First-principles data

crystal	space group	theory	remark	result
ScBi2AsSe4Te2	Cm, no. 8	DFT (LDA)	doubtful	hole mass (harmonic mean over directions) 0.439 m_e
rhombohedral perovskite KNbO3	-	PBE0@PBE	-	computed band gap 4.83 eV